Calculated properties

* MnBr2·4H2O (P21/c): r2SCAN+U+rVV10 effective hole mass parallel to b 25 m_e
* Be3Cu4Sc2 (Fmmm): DFT-r2SCAN average volume per atom 12.5 A^3/atom
* Cu17Mg7O24 (Pmm2): DFT-r2SCAN conduction-band effective mass along a 2.8 m_e, effective electron mass in the c direction 3.2 m_e, b-axis electron effective mass 8.1 m_e
* Ca2LaO6U (Pc): r2SCAN+U shifted to the HSE06 gap refractive index (589 nm, 18° from c) 1.97, refractive index nb at 589 nm 2.00, refractive index n at 16° from [100] (λ = 589 nm) 2.02
* CrF6K2Rb (P21/c): r2SCAN+U total magnetic moment per atom 0.30 μ_B/atom
* C4MgSc3 (Immm): DFT-r2SCAN unscreened free-carrier plasma energy ħω_p 2.97 eV, minimum Drude plasma frequency over polarization directions 2.31 eV, lowest plasmon energy ħω_pl 12.33 eV, fraction of incident sunlight absorbed by an opaque specimen 53 %, daylight transmission at 10 nm thickness 39 %, width of the hyperbolic frequency range 0.00 eV
* FMo2O3 (Cmcm): r2SCAN+U modulus of elasticity in shear 68.3 GPa, Young's modulus (Y) 184 GPa, Poisson's ratio 0.34, density ρ 5.85 g/cc, bulk modulus 187 GPa, Ranganathan–Ostoja-Starzewski anisotropy index 3.3
* AuIrS4 (P2/m): DFT-r2SCAN theoretical lowest direct bandgap 0.95 eV, theoretical Eg (with SOC) 0.65 eV
* Be2H5K (C2): DFT-HSE06 theoretical lowest direct bandgap 6.62 eV, theoretical Eg (with SOC) 5.82 eV
* Y5Ir2Au (I4/mcm): DFT-r2SCAN modulus of elasticity in shear 21.5 GPa, Young's modulus (Y) 58.9 GPa, Poisson's ratio 0.37, density ρ 8.71 g/cc, bulk modulus 75.7 GPa, Ranganathan–Ostoja-Starzewski anisotropy index 0.22
* RbNa5Be8O11 (P-1): DFT-r2SCAN valence-band separation Ev1 − Ev2 0.00 eV
* CaIn2Mg (P4/mmm): DFT-r2SCAN width of the hyperbolic frequency range 0.00 eV, avg. Im ε_inter for λ from 800 to 2500 nm 36